Simulation summary

Formula & Space group & Theory & States at the Fermi level [per eV per atom] \\
\hline
YScPd$_4$Sn$_2$ & #166 & r²SCAN & 0.46 \\
Mn$_5$Co & #123 & r²SCAN & 0.53 \\
Cr$_9$CoB$_6$ & #87 & r²SCAN & 0.54 \\
CaYPd5As2 & P4/mmm & r²SCAN & 0.21 \\
NaCu$_2$HgF$_8$ & #97 & r²SCAN & 0.45 \\
AgIn$_4$Ga & #140 & r²SCAN & 0.37 \\
CuAu2Te4 & C2/m & r²SCAN & 0.46 \\
Ti$_4$Ni$_3$Cu & #3 & r²SCAN & 0.83 \\
ZrPdP & #62 & r²SCAN & 0.45 \\
Sc$_2$Ru$_3$Al & #194 & r²SCAN & 0.65 \\
Ba$_2$In$_2$Sn$_2$As & #12 & r²SCAN & 0.22 \\
Y$_2$CoRh & #123 & r²SCAN & 0.17 \\
V$_4$WMn$_3$ & #123 & r²SCAN & 0.42 \\
LaHfPt$_2$Al & #119 & r²SCAN & 0.74 \\
V$_8$Al$_7$ & #136 & r²SCAN & 0.70 \\
KPb$_2$IrO$_6$ & #58 & r²SCAN & 0.19 \\
Ta$_7$Nb$_2$Pd & #2 & r²SCAN & 0.95 \\
AuSc$_6$O$_{12}$ & #148 & r²SCAN & 0.38 \\
La$_2$Ni & #12 & r²SCAN & 0.91 \\
NiPd$_{14}$Ag & #38 & r²SCAN & 1.03 \\
YMg14Ga & P-6m2 & r²SCAN & 0.47 \\
Hf3NiRh2Ga2Al & Amm2 & r²SCAN & 0.53 \\
Mn$_2$Pt$_9$Sn & #123 & r²SCAN & 0.70 \\
NdZnTl & P63/mmc & r²SCAN & 0.40 \\